Calculated properties

## La12Ni6Pb [Im-3], (310) surface, no spin
r²SCAN results
surface energy: 0.93 J m-2

## TaNi4Al3 [Im-3m, cubic], (211) slab, no spin
r²SCAN results
surface energy: 2.02 J m-2

## Zr3SiO8 [I-42m, tetragonal], (100) slab
r²SCAN results
surface energy: 1.50 J m-2

## ThPtSi [P-6m2, hexagonal], (10-11) slab
r²SCAN results
surface energy: 1.32 J m-2

## cesium tellurate (Cs2TeO4) [Pnma, orthorhombic], (010) slab
r²SCAN results
surface energy: 0.22 J m-2

## ordered Hf0.5Zr1.5N [Amm2, orthorhombic], (111) slab
r²SCAN results
surface energy: 2.38 J m-2

## rhombohedral trinickel diselenide, (10-11) slab, no spin
r²SCAN results
surface energy: 0.71 J m-2

## CsCuZrSe3 [Cmcm], (001) surface
r²SCAN results
surface energy: 0.37 J m-2

## ordered CdTe0.75S0.25 [Pmm2, orthorhombic], (100) slab
r²SCAN+rVV10 results
surface energy: 0.39 J m-2

## YVFe11 [Imm2, orthorhombic], (001) slab
r²SCAN results
surface energy: 2.24 J m-2

## CaY2O2 [I4/mmm, tetragonal], (001) slab
GGA-PBEsol results
surface energy: 0.68 J m-2

## TiTa6W5 [Amm2, orthorhombic], (104) slab
r²SCAN results
surface energy: 3.07 J m-2